Task: estimate the rev-vdW-DF2 result for Ni2Se3S in C2/m (+1.5% biaxial strain in the (010) plane).
Answer: volume 17.6 Å³/atom

Q: What does HSE06+D3 give for GaIn2Se2S in P3m1 (at a pressure of 0.5 GPa)?
A: The change in volume is -2.311 %.

Q: What does HISS give for Zr6AlSnC2 in Fm-3m?
A: The calculated band gap is 0.00 eV.

Q: What does rSCAN give for TaTiCo2 in P4/mmm (-4.5% uniaxial strain along [001])?
A: The density of states within about 0.2 eV of the Fermi level is 1.120 states/eV per atom and the mean Fermi velocity is 3.458 10⁵ m/s.

Task: estimate the SevenNet-l3i5 (machine-learned potential) result for CoRu2MgC in P4/mmm.
Answer: energy of formation 0.00 eV/atom

Task: estimate the SevenNet-0 (machine-learned potential) result for Pb2Sn2HgS5 in Cm (Cm order with 62% unlike pairs).
Answer: volume 26.6 Å³/atom

Task: estimate the MACE-MPA-0 (machine-learned potential) result for Al2Mo in P6_422 (remark: doubtful: the cell is unstable against strain in DFT).
Answer: elastic constant C11 268.2 GPa, elastic constant C12 130.2 GPa, elastic constant C13 95.76 GPa, elastic constant C33 309.0 GPa and elastic constant C44 -31.91 GPa

Task: estimate the hybrid DFT (HSE06) result for Ni4Al3 in I4/mmm.
Answer: density of states within about 0.2 eV of the Fermi level 0.414 states/eV per atom

Q: What does DFT (PBEsol) give for InB2NAsP in Pm?
A: The volume is 13.7 Å³/atom.

Q: What does PET-OMat-S (machine-learned potential) give for Pu2C3-type Y2C3 (at a pressure of 16 GPa)?
A: The volume is 12.6 Å³/atom.

Task: estimate the MACE-MPA-0 (machine-learned potential) result for Li2BeGeSe4 in Ama2 (remark: doubtful: it relaxed to a cell whose proportions differ from the given one's by over 8%).
Answer: shear modulus (Hill average) 8.42 GPa, Young's modulus (Hill average) 21.97 GPa, Poisson's ratio (Hill average) 0.304, longitudinal speed of sound in a polycrystal 2.880 km/s, transverse speed of sound in a polycrystal 1.528 km/s and elastic Debye temperature 177.1 K

Q: What does WC give for GaMnTiC in P-6m2?
A: The density of states within about 0.2 eV of the Fermi level is 0.573 states/eV per atom, the spin polarisation near the Fermi level is -30.16 %, the largest spin moment on one atom is 1.088 μB, the magnetocrystalline anisotropy (positive for an easy axis) is -0.036 meV/atom, the magnetocrystalline anisotropy per volume (positive for an easy axis) is -0.483 MJ/m³ and the orbital moment of the most magnetic element is 0.006 μB.

Task: estimate the vdW-DF3-opt2 result for HfLa in Pm-3m.
Answer: volume 27.1 Å³/atom

Q: What does DFT (PBEsol) give for AlLaH6 in R-3m?
A: The energy of formation is -0.29 eV/atom.

Q: What does EV93 give for Li3SbS4 in I4/mmm (at 1.5 GPa) (remark: doubtful: the average over energy may be far from the value at the Fermi level itself, and can even change the other way)?
A: The density of states within about 0.2 eV of the Fermi level is 0.475 states/eV per atom.

Task: estimate the hybrid DFT (HSE06) result for rocksalt CoO in Fm-3m ((110) in-plane biaxial strain of -0.8%) (remark: not the ground state).
Answer: largest spin moment on one atom 2.723 μB
Experiment gives unstrained CoO (Fm-3m) an ordered moment of 3.8 μB (for Co, bulk).

Q: What does DFT (PBEsol) give for NiSrF4 in Cmcm?
A: The largest spin moment on one atom is 1.700 μB.

Q: What does DFT (PBEsol) give for TiZrHf2O8 in C2/m?
A: The hole mass (harmonic mean over directions) is 2.181 m_e.

Task: estimate the hybrid DFT (HSE06) result for PdBaSb2 in Cmcm.
Answer: energy of formation -0.95 eV/atom

Q: What does TM give for AlLaO3 in Imma (lattice parameters set to LaVO3 values)?
A: The calculated smallest direct gap is 3.831 eV.
As measured, unstrained AlLaO3 (perovskite, R-3c) has a band gap of 5.6 eV.

Q: What does vdW-DF3-opt1 give for PdSrO3 in P6_3/mmc?
A: The hole mass (harmonic mean over directions) is 2.113 m_e.

Q: What does DFT (PBEsol) give for GaInCu2O4 in R-3m?
A: The volume is 12.3 Å³/atom.

Task: estimate the DFT (LDA) result for Na2SiMoN4 in I-4.
Answer: mean electron mass 1.76 m_e

Q: What does LAK give for ordered Sn0.5Si0.125Ge0.375 in R3m?
A: The density of states within about 0.2 eV of the Fermi level is 0.081 states/eV per atom.